When Ca2ErRuO6 (space group #14) is calculated with r2SCAN meta-GGA, the ΔE_f is -2.76 eV atom⁻¹.
We ran r2SCAN meta-GGA on LiTlSnF4 (space group #11) and found that its ΔE_f is -2.44 eV atom⁻¹.
When ZnV2Se4 (space group #141) is calculated with r2SCAN meta-GGA, the ΔE_f is -0.92 eV atom⁻¹.
When K5Hf2F13 (space group #12) is calculated with r2SCAN meta-GGA, the ΔE_f is -3.64 eV atom⁻¹.
Experiment gives MgSiO3 (enstatite, Pbca) a formation enthalpy of -1548.9 kJ/mol (298 K). When MgSiO3 (space group #33) is calculated with r2SCAN meta-GGA, the ΔE_f is -3.06 eV atom⁻¹.
When CaAgAu2 (space group #59) is calculated with r2SCAN meta-GGA, the ΔE_f is -0.51 eV atom⁻¹.
When Ni2Cu3Ga8 (space group #65) is calculated with r2SCAN meta-GGA, the ΔE_f is -0.20 eV atom⁻¹.
We ran r2SCAN meta-GGA on TlPb2BrF4 (space group #123) and found that its ΔE_f is -2.11 eV atom⁻¹.
When Zr2TiNiPd3As4 (space group #6) is calculated with r2SCAN meta-GGA, the ΔE_f is -0.84 eV atom⁻¹.
When GeSi2H (space group #164) is calculated with r2SCAN+rVV10, the ΔE_f is 0.04 eV atom⁻¹.
When Sc8FeAg2 (space group C2/m) is calculated with r2SCAN meta-GGA, the ΔE_f is -0.10 eV atom⁻¹.
We ran r2SCAN+rVV10 on Sn6Te3SeS2 (space group #12) and found that its ΔE_f is -0.34 eV atom⁻¹.
When Hf6MnCo5 (space group Cmmm) is calculated with r2SCAN meta-GGA, the ΔE_f is -0.34 eV atom⁻¹.
We ran r2SCAN meta-GGA on LaRhPt4 (space group #65) and found that its ΔE_f is -0.76 eV atom⁻¹.
We ran r2SCAN+rVV10 on LaYAsS (space group #160) and found that its ΔE_f is -2.13 eV atom⁻¹.
When RuPd2Pt9 (space group #123) is calculated with r2SCAN meta-GGA, the ΔE_f is -0.02 eV atom⁻¹.
When C9H10AsNO4 (space group #2) is calculated with r2SCAN+rVV10, the ΔE_f is -0.34 eV atom⁻¹.
When YRh4Ga2 (space group #62) is calculated with r2SCAN meta-GGA, the ΔE_f is -0.75 eV atom⁻¹.
We ran r2SCAN+rVV10 on TlNCl (space group Immm) and found that its ΔE_f is -0.78 eV atom⁻¹.
When Cs2InI5 (space group #107) is calculated with r2SCAN+rVV10, the ΔE_f is -1.21 eV atom⁻¹.
We ran r2SCAN meta-GGA on Sr3PtIn3 (space group C2/m) and found that its ΔE_f is -0.67 eV atom⁻¹.
We ran r2SCAN meta-GGA on K2CaZr3O8 (space group #160) and found that its ΔE_f is -3.19 eV atom⁻¹.
When ScGeSbO6 (space group #102) is calculated with r2SCAN meta-GGA, the ΔE_f is -2.27 eV atom⁻¹.
We ran r2SCAN meta-GGA on MgCrON (space group #123) and found that its ΔE_f is -1.50 eV atom⁻¹.
When MgUF5 (space group #15) is calculated with r2SCAN+U, the ΔE_f is -3.85 eV atom⁻¹.
We ran r2SCAN meta-GGA on MnCuAu4 (space group #123) and found that its ΔE_f is -0.15 eV atom⁻¹.
When ScPtZn2 (space group #225) is calculated with r2SCAN meta-GGA, the ΔE_f is -0.73 eV atom⁻¹.
When TlS3Br (space group #2) is calculated with r2SCAN+rVV10, the ΔE_f is -0.35 eV atom⁻¹.
We ran r2SCAN meta-GGA on La2PdSn3 (space group Cm) and found that its ΔE_f is -0.82 eV atom⁻¹.
When NiAl2S4 (space group #166) is calculated with r2SCAN+rVV10, the ΔE_f is -1.03 eV atom⁻¹.
We ran r2SCAN meta-GGA on Pt2AgIn (space group #123) and found that its ΔE_f is -0.37 eV atom⁻¹.
When CuAg7Zn4 (space group #2) is calculated with r2SCAN meta-GGA, the ΔE_f is -0.01 eV atom⁻¹.